Simulation summary

With transition-state theory on optB88-vdW//r²SCAN+rVV10 (no better than guessing on published processes), we obtain for the initial uptake of MoCl5 after the inhibitor dichlorodimethylsilane (100 Pa; a full layer wherever it stays) on bare TiN(100) versus amorphous SiO2 with 4.1 OH per nm² (precursor at 10 Pa) (remark: r2SCAN+rVV10 missed its lab check on sticking probabilities; first steps on ideal surfaces, not a film's selectivity; one patch of a glass that a learned potential made; the slab has a lower form; this approach missed its lab check on selectivity; uptake on SiO2 may be too low; uptake on TiN(100) may be too high) a log10 of the uptake rate on TiN(100) over that on SiO2 (250 °C) of 0.0 and a log10 of the uptake rate on TiN(100) over that on SiO2 (400 °C) of 10.7.
With transition-state theory on r²SCAN+rVV10, we obtain for the reaction Ru(chd)(CO)3 → C9H7O3Ru* + H* (by C-H scission; Ru(chd)(CO)3 = tricarbonyl(1,3-cyclohexadiene)ruthenium) at a full inhibitor layer of butanethiol (bound by BuSH → C4H9S* + ½ H2; 5.7 per nm²), less one molecule per cell, on Ru (0001), bare (10 Pa gas pressure, 1.57 nm² cell) (remark: not checked against measurements; a product has no bond to the surface, and might desorb; an unconfirmed saddle; with estimated vibrations) a log10 of the reverse rate constant in s⁻¹ (250 °C) of 8.7.
With r²SCAN+rVV10, we obtain for a cluster of 6 molybdenum atoms on an octahedrally coordinated (1T) HfS2 monolayer (remark: this method missed its lab check; reactions weren't searched for, so a lower one may exist) an energy of a form that breaks surface bonds, relative to the lowest intact form of -1.50 eV.
With rev-vdW-DF2, we obtain for the reaction CH2CH* + O* → CH2C* + OH* on Rh(111) (remark: this method missed its lab check) an activation barrier from the separately adsorbed reactants of 1.12 eV.
With RPBE//rev-vdW-DF2, we obtain for monoclinic Mo8O23 (P2/c) (remark: not checked against measurements; its phonons are doubtful) a harmonic enthalpy of formation at 298 K (from solid Mo and O2 gas at 1 bar) of -1.812 eV/atom.
With r²SCAN on r²SCAN+rVV10 geometries, we obtain for a C atom (in C5H7O2; bonded to 3 H and C; C-C 1.48 Å) of reacted acetylacetone (enol) (split into C5H7O2 (on Si) and H (on O)) on dried amorphous SiO2, with strained, exposed Si and 1.4 free OH per nm² (coverage 0.69 per nm²) (remark: one small patch, and a learned potential made the glass; the surface is metastable, as it has a lower form; other products may be lower) a Bader charge of C (ground state) of 0.04 e, a Bader charge of C (with the core hole, counting its charge) of -1.12 e and an adsorbate's gain of Bader electrons with the core hole (which overstates the charge transfer) of 0.09.
Calculations on the reaction Hf* + 4 F* + 3 Al(CH3)3(g) → Hf vacancy + HfF(CH3)3(g) + 3 AlF(CH3)2(g) at a top Hf atom (originally bonded to 5 F and 1 O) on amorphous HfO2 with 6.7 F/nm² (lateral cell area of 1.19 nm²) with HSE06-D3(BJ)//r²SCAN+rVV10 (remark: r2SCAN+rVV10 missed its lab check on which materials etch; one patch of a glass that a learned potential made; the surface is metastable, as it has a lower form) yield an overall reaction energy per atom removed of 4.72 eV.
With scalar-relativistic r²SCAN, we obtain for an isolated pair of neutral Mg and Hg atoms (lowest electronic state found, spin-unrestricted) a net number of unpaired spins (0.25 Å apart) of 2, a net number of unpaired spins (0.3 Å apart) of 0.00, a net number of unpaired spins (0.35 Å apart) of 2, a net number of unpaired spins (0.4 Å apart) of 2, a net number of unpaired spins (0.45 Å apart) of 2 and a net number of unpaired spins (0.5 Å apart) of 2.
Calculations on the gas-phase reaction Mo(OMe)5 → Mo(OMe)4 + OMe with CCSD(T)//PBE0-D3(BJ) (remark: not checked against measurements; a ground state's spin is unsure) yield a bond dissociation enthalpy at 298 K of 310.7 kJ/mol.
Calculations on a Ga atom (neighbours O at 1.86, 1.90, 1.92, 1.98 and 2.07 Å; nearest metal Ga at 2.87 Å; 4.14 Å from the defect) at an O vacancy (charge +1; the missing O was bonded to 1 In and 2 Ga; nearest metals Ga at 1.5 Å, Ga at 2.1 Å, In at 2.2 Å, Ga at 3.4 Å and Ga at 3.4 Å) in a-In-Ga-O (cation ratio In:Ga = 1:2) with r²SCAN (remark: not checked against measurements; a learned potential made the glass; this method's Ga and In couplings were 30 to 70% too small in two measured radicals; the isotropic part lacks core polarization; this form is never the stable one in HSE06) yield an isotropic ⁶⁹Ga hyperfine coupling of 14.4 MHz, a principal ⁶⁹Ga hyperfine value (smallest in size) of 12.7 MHz, a principal ⁶⁹Ga hyperfine value (middle in size) of 13.1 MHz and a principal ⁶⁹Ga hyperfine value (largest in size) of 17.4 MHz.
With r²SCAN on r²SCAN+rVV10 geometries, we obtain for the reaction Si-O + H2O → Si-OH + H-O of one molecule with one Si-O bond in amorphous porous organosilicate (SiCOH) with a 2:3 molar ratio of methyl groups to silicon (Si27C18O45H54 structural model) (breaking one 1.61 Å bond, chosen for its low saddle-point energy, between an attacked Si with 4 O ligands and a leaving O linking 2 Si at an angle of 133°) (remark: not checked against measurements; the glass is a bond-switching model) an energy of the molecule beside the bond before it reacts (relative to the free gas and the empty glass) of -0.30 eV.
With transition-state theory on optB88-vdW//r²SCAN+rVV10, we obtain for the reaction Mo(PhEt)2 → Mo(PhEt)* + PhEt* (Mo(PhEt)2 = bis(ethylbenzene)molybdenum) at a full inhibitor layer of acetylacetone (enol) (bound by Hacac → C5H7O2* + ½ H2; 3.3 per nm²) on bare Mo(110) (1.54 nm² cell, gas at 10 Pa) (remark: not checked against measurements; a structure isn't fully relaxed; from a constrained structure, not a true saddle; its electronic state is in doubt; the final products' energy is unknown; the inhibitors move aside, over an unknown barrier; with estimated vibrations) a log10 of the net rate per site in s⁻¹, ignoring competing reactions (150 °C) of -94.6, a log10 of the net rate per site in s⁻¹, ignoring competing reactions (250 °C) of -76.7 and a log10 of the net rate per site in s⁻¹, ignoring competing reactions (350 °C) of -64.6.
With RPBE//rev-vdW-DF2, we obtain for the reaction CoH(PF3)4(g) + 1/2 Si2H6(g) → CoSi(s) + 4 PF3(g) + 2 H2(g) (remark: this method missed its lab check, putting depositions too far uphill) an electronic reaction energy of 0.27 eV, a reaction free energy with each gas at 1 bar (200 °C) of -3.13 eV, a reaction free energy with each gas at 1 bar (300 °C) of -3.76 eV and a reaction free energy with each gas at 1 bar (400 °C) of -4.39 eV.
Calculations on wurtzite AlN with B on 25% of the cation sites (stress-free, one quasi-random Al36B12N48 cell, uniform polarization reversal through the layered hexagonal structure) with DFT-LDA yield a spontaneous polarization (half the charge switched along c) of 146.5 μC/cm².
Calculations on the reaction Si-F + H2O → Si-OH + HF of one molecule with one Si-F bond in fluorine-doped silicate glass (SiOF) with 7 at% F (Si36F8O68 supercell) (one 1.59 Å bond chosen for a low-energy saddle point, first coordination shell 1 F + 3 O around the attacked Si and 1 Si around the leaving F) with PBE0-D3(BJ) on r²SCAN+rVV10 geometries (remark: the glass is a bond-switching model) yield a theoretical gap of the cell at Γ (before the molecule comes) of 8.41 eV, a theoretical gap of the cell at Γ (with the molecule beside it, before it reacts) of 7.97 eV, a theoretical gap of the cell at Γ (at the transition state) of 8.38 eV and a theoretical gap of the cell at Γ (in the product) of 8.38 eV.
With ωB97M-V//r²SCAN+rVV10, we obtain for HCl on the clean SrO-terminated tetragonal SrTiO3(001) surface (associative (non-dissociative) adsorption at 0.83 nm⁻²) (remark: not checked against measurements; the real surface's reconstruction is left out; at best metastable, as a reacted form is lower in r2SCAN+rVV10) an adsorption energy (negative if bound) of -0.28 eV.